Calculated properties

V_Se–Ni_Pt defect complex in free-standing 1L 1T-PtSe2
functional: rev-vdW-DF2
remark: depends on the cell's size; not checked against measurements
binding energy (positive if they attract) (between neutral defects): 0.23 eV

adjacent Fe-on-W and O-on-Se substitution pair in suspended monolayer 2H-WSe2
functional: rev-vdW-DF2
remark: not checked against measurements
binding energy (positive if they attract) (between neutral defects): -0.17 eV

complex of Zr_Mo and a nearby H adatom in unsupported monolayer 2H-MoSe2
functional: HSE06
remark: the same atoms are lower as another defect; not checked against measurements
binding energy (positive if they attract) (between neutral defects): 1.41 eV